Calculated properties

first transition state in the aqueous cleavage of the Si-N bond of Si(NH2)2(OH)-NH2 (a cluster model of silicon nitride) by HO2⁻ (keeping its O-O bond), 3 further explicit waters, etchant at 1 mol/L, associative path; at this point: Si-O forms by ωB97M-V/SMD//B3LYP-D4 => Wiberg bond index of the Si–N bond to the leaving group 0.75, q_IAO(central Si) 1.76 e, IAO charge on the leaving N -1.02 e, Wiberg bond index of the forming Si–O bond 0.18
TS1 of Si-N scission by H3PO4(aq) (silicon nitride modeled as the cluster Si(OH)3-NH2), 6 further explicit waters, etchant at 1 mol/L, associative path; at this point: Si-O forms by ωB97M-V/SMD//B3LYP-D4 (remark: the vibrations don't confirm a saddle) => Wiberg bond index of the Si–N bond to the leaving group 0.50, q_IAO(central Si) 1.89 e, IAO charge on the leaving N -0.78 e, Wiberg bond index of the forming Si–O bond 0.17
the third intermediate in the aqueous cleavage of the Si-N bond of Si(OSiH3)(NH2)2-NHSiH3 (a cluster model of silicon oxynitride) by HF2⁻ with NH4⁺, 3 further explicit waters, etchant at 1 mol/L, its parts already together, associative path; at this point: adduct by ωB97M-V/SMD//B3LYP-D4 => Wiberg bond index of the Si–N bond to the leaving group 0.63, q_IAO(central Si) 1.83 e, IAO charge on the leaving N -1.17 e
second intermediate in the aqueous cleavage of the Si-N bond of SiF3-N(SiH3)2 (a cluster model of silicon nitride) by F⁻, 6 further explicit waters, etchant at 1 mol/L, associative path; at this point: adduct by ωB97M-V/SMD//B3LYP-D4 => Wiberg bond index of the Si–N bond to the leaving group 0.60, q_IAO(central Si) 1.93 e, IAO charge on the leaving N -1.33 e, Wiberg bond order of the new Si–O bond 0.39
the intermediate in the aqueous cleavage of the Si-N bond of Si(OH)3-NHSiH3 (a cluster model of silicon nitride) by acid hydrolysis with H3O⁺, no further explicit waters, etchant at 1 mol/L, associative path; at this point: adduct by ωB97M-V/SMD//B3LYP-D4 => Wiberg bond index of the Si–N bond to the leaving group 0.49, q_IAO(central Si) 1.89 e, IAO charge on the leaving N -0.94 e
the first intermediate in the aqueous cleavage of the Si-N bond of SiF2-NH in the ring SiF2NH(SiH2NH)3 (a cluster model of silicon nitride) by OH⁻, 3 further explicit waters, etchant at 1 mol/L, associative path; at this point: adduct by ωB97M-V/SMD//B3LYP-D4 => Wiberg bond index of the Si–N bond to the leaving group 0.77, q_IAO(central Si) 1.86 e, IAO charge on the leaving N -1.20 e, Wiberg bond order of the new Si–O bond 0.42
Si(OH)3-NHSi(OH)3 cluster (model of silicon nitride) at the second transition state of aqueous Si-N cleavage by HF2⁻ with NH4⁺, 3 further explicit waters, etchant at 1 mol/L, its parts already together, associative path; at this point: H transfer by ωB97M-V/SMD//B3LYP-D4 => Wiberg bond index of the Si–N bond to the leaving group 0.60, q_IAO(central Si) 1.87 e, IAO charge on the leaving N -1.12 e
second transition state of the Si-N bond-breaking wet-etch reaction between aqueous HF and Si(OH)3-NH2 (SiN_x cluster model), no further explicit waters, etchant at 1 mol/L, associative path; at this point: Si-N breaks by ωB97M-V/SMD//B3LYP-D4 => Wiberg bond index of the Si–N bond to the leaving group 0.11, q_IAO(central Si) 1.99 e, IAO charge on the leaving N -0.85 e
third intermediate in the aqueous cleavage of the Si-N bond of Si(NH2)2-NH in the ring Si(NH2)2NH(SiH2NH)3 (a cluster model of silicon nitride) by water (helped by H3PO4), 3 further explicit waters, etchant at 1 mol/L, associative path; at this point: adduct by ωB97M-V/SMD//B3LYP-D4 => Wiberg bond index of the Si–N bond to the leaving group 0.67, q_IAO(central Si) 1.70 e, IAO charge on the leaving N -1.17 e
intermediate 2 of the SiF3-NHSiH3 + H3PO4 reaction (Si–N cleavage, aqueous, silicon nitride cluster model), 1 further explicit water, etchant at 1 mol/L, associative path; at this point: adduct by ωB97M-V/SMD//B3LYP-D4 => Wiberg bond index of the Si–N bond to the leaving group 0.46, q_IAO(central Si) 2.03 e, IAO charge on the leaving N -0.95 e, Wiberg bond order of the new Si–O bond 0.62
Si(NH2)2(OH)-NHSiH3 (silicon nitride cluster model) + HF2⁻ in water at the first intermediate of Si-N cleavage, no further explicit waters, etchant at 1 mol/L, associative path; at this point: adduct by ωB97M-V/SMD//B3LYP-D4 => Wiberg bond index of the Si–N bond to the leaving group 0.72, q_IAO(central Si) 1.80 e, IAO charge on the leaving N -1.19 e, Wiberg bond order of the new Si–F bond 0.46
first transition state in the aqueous cleavage of the Si-N bond of Si(OSiH3)(NH2)2-NHSiH3 (a cluster model of silicon oxynitride) by HF2⁻ with NH4⁺, 3 further explicit waters, etchant at 1 mol/L, its parts already together, associative path; at this point: Si-F forms by ωB97M-V/SMD//B3LYP-D4 => Wiberg bond index of the Si–N bond to the leaving group 0.82, q_IAO(central Si) 1.81 e, IAO charge on the leaving N -1.18 e, Wiberg bond index of the forming Si–F bond 0.12
second saddle point along the path for aqueous-phase Si–N cleavage by H2F3⁻ in a Si(NH2)(OH)2–NHSiH3 cluster representing silicon nitride, 3 further explicit waters, etchant at 1 mol/L, associative path; at this point: H transfer by ωB97M-V/SMD//B3LYP-D4 => Wiberg bond index of the Si–N bond to the leaving group 0.58, q_IAO(central Si) 1.87 e, IAO charge on the leaving N -1.06 e
the second intermediate in the aqueous cleavage of the Si-N bond of SiF3-NHBH2 (a cluster model of SiBN) by F⁻, 3 further explicit waters, etchant at 1 mol/L, associative path; at this point: adduct by ωB97M-V/SMD//B3LYP-D4 => Wiberg bond index of the Si–N bond to the leaving group 0.60, q_IAO(central Si) 1.95 e, IAO charge on the leaving N -0.92 e, Wiberg bond order of the new Si–O bond 0.36
initial intermediate of acidic (H3O⁺) hydrolysis of the Si-N bond in the silicon nitride cluster Si(NHSiH3)(NH2)2-NH2 in water, 3 further explicit waters, etchant at 1 mol/L, associative path; at this point: adduct by ωB97M-V/SMD//B3LYP-D4 => Wiberg bond index of the Si–N bond to the leaving group 0.82, IAO charge on the leaving N -1.04 e
the second intermediate in the aqueous cleavage of the Si-N bond of Si(OH)F2-NHSiH3 (a cluster model of silicon nitride) by HO2⁻ (keeping its O-O bond), 3 further explicit waters, etchant at 1 mol/L, associative path; at this point: adduct by ωB97M-V/SMD//B3LYP-D4 => Wiberg bond index of the Si–N bond to the leaving group 0.45, q_IAO(central Si) 1.93 e, IAO charge on the leaving N -0.98 e
the second intermediate in the aqueous cleavage of the Si-N bond of Si(CH3)(NH2)2-NHSiH3 (a cluster model of SiCN) by water (helped by NH3), 3 further explicit waters, etchant at 1 mol/L, associative path; at this point: adduct by ωB97M-V/SMD//B3LYP-D4 => Wiberg bond index of the Si–N bond to the leaving group 0.75, q_IAO(central Si) 1.66 e, IAO charge on the leaving N -1.17 e, Wiberg bond order of the new Si–O bond 0.55
intermediate of H2PO4⁻-mediated Si-N bond scission in Si(OH)3-NHSi(OH)3 (silicon nitride cluster model) in aqueous solution, 3 further explicit waters, etchant at 1 mol/L, associative path; at this point: adduct by ωB97M-V/SMD//B3LYP-D4 => Wiberg bond index of the Si–N bond to the leaving group 0.38, q_IAO(central Si) 1.85 e, IAO charge on the leaving N -0.97 e
the third intermediate in the aqueous cleavage of the Si-N bond of Si(NH2)2-NH in the ring Si(NH2)2NH(SiH2NH)3 (a cluster model of silicon nitride) by water, 3 further explicit waters, in pure water, associative path; at this point: adduct by ωB97M-V/SMD//B3LYP-D4 => Wiberg bond index of the Si–N bond to the leaving group 0.37, q_IAO(central Si) 1.71 e, IAO charge on the leaving N -0.94 e, Wiberg bond order of the new Si–O bond 0.87
the second intermediate in the aqueous cleavage of the Si-N bond of Si(OSiH3)3-NHSiH3 (a cluster model of silicon oxynitride) by HO2⁻ (keeping its O-O bond), 3 further explicit waters, etchant at 1 mol/L, associative path; at this point: adduct by ωB97M-V/SMD//B3LYP-D4 => Wiberg bond index of the Si–N bond to the leaving group 0.44, q_IAO(central Si) 1.81 e, IAO charge on the leaving N -0.95 e
second saddle point along the path for aqueous-phase Si–N cleavage by H2F3⁻ in a Si(NHSiH3)(NH2)2–NHSiH3 cluster representing silicon nitride, 3 further explicit waters, etchant at 1 mol/L, associative path; at this point: 2 H transfers by ωB97M-V/SMD//B3LYP-D4 => Wiberg bond index of the Si–N bond to the leaving group 0.78, q_IAO(central Si) 1.77 e, IAO charge on the leaving N -1.18 e
the first intermediate in the aqueous cleavage of the Si-N bond of SiCl(OH)2-NHSiH3 (a cluster model of nitride with leftover Cl) by H2F3⁻, 3 further explicit waters, etchant at 1 mol/L, associative path; at this point: adduct by ωB97M-V/SMD//B3LYP-D4 => Wiberg bond index of the Si–N bond to the leaving group 0.79, q_IAO(central Si) 1.80 e, IAO charge on the leaving N -1.19 e, Wiberg bond order of the new Si–F bond 0.49
second intermediate minimum on the reaction profile for Si–N scission by OH⁻ in the water-solvated silicon nitride model cluster SiF3-N(SiH3)2, 4 further explicit waters, etchant at 1 mol/L, associative path; at this point: adduct by ωB97M-V/SMD//B3LYP-D4 => Wiberg bond index of the Si–N bond to the leaving group 0.70, q_IAO(central Si) 1.94 e, IAO charge on the leaving N -1.33 e, Wiberg bond order of the new Si–O bond 0.71
second transition state in the aqueous cleavage of the Si-N bond of Si(OSi(OH)3)(OH)2-NHSiH3 (a cluster model of nitride with silica on it) by water (helped by NH3), 3 further explicit waters, etchant at 1 mol/L, associative path; at this point: H transfer by ωB97M-V/SMD//B3LYP-D4 => Wiberg bond index of the Si–N bond to the leaving group 0.52, q_IAO(central Si) 1.83 e, IAO charge on the leaving N -1.07 e
the second transition state in the aqueous cleavage of the Si-N bond of Si(SiH3)3-NHSiH3 (a cluster model of silicon-rich nitride) by F⁻, 3 further explicit waters, etchant at 1 mol/L, associative path; at this point: H transfer by ωB97M-V/SMD//B3LYP-D4 => Wiberg bond index of the Si–N bond to the leaving group 0.47, q_IAO(central Si) 0.52 e, IAO charge on the leaving N -1.05 e
the second transition state in the aqueous cleavage of the Si-N bond of Si(OSiH3)(NH2)2-NHSiH3 (a cluster model of silicon oxynitride) by HF with H3PO4, 3 further explicit waters, etchant at 1 mol/L, its parts already together, associative path; at this point: H transfer by ωB97M-V/SMD//B3LYP-D4 => Wiberg bond index of the Si–N bond to the leaving group 0.74, q_IAO(central Si) 1.81 e, IAO charge on the leaving N -1.16 e
second intermediate in the aqueous cleavage of the Si-N bond of Si(CH2SiH3)(OH)2-NHSiH3 (a cluster model of SiCN) by HO2⁻ (keeping its O-O bond), 3 further explicit waters, etchant at 1 mol/L, associative path; at this point: adduct by ωB97M-V/SMD//B3LYP-D4 => Wiberg bond index of the Si–N bond to the leaving group 0.29, q_IAO(central Si) 1.73 e, IAO charge on the leaving N -0.95 e
second transition state of the Si-N bond-breaking wet-etch reaction between aqueous H3PO4 and Si(NH2)2(OH)-NHSiH3 (SiN_x cluster model), 2 further explicit waters, etchant at 1 mol/L, associative path; at this point: Si-O forms by ωB97M-V/SMD//B3LYP-D4 => Wiberg bond index of the Si–N bond to the leaving group 0.70, q_IAO(central Si) 1.76 e, IAO charge on the leaving N -1.21 e, Wiberg bond index of the forming Si–O bond 0.23